First-principles data

adsorbate-free GaAs(110), reaction PH2C(CH3)3(g) → PHC(CH3)3* + H* (dissociative adsorption; PHC(CH3)3 goes to the As atom and H to the Ga atom) at two top atoms that face each other across a trough (bare Ga and bare As), in-plane supercell area 1.35 nm² by r2SCAN+rVV10 => Bader charge of the reacting Ga atom at the transition state 0.78 e, Bader charge of the reacting As atom at the transition state -0.62 e, Bader charge of the reacting P atom at the transition state 1.05 e, Bader charge of the reacting H atom at the transition state -0.34 e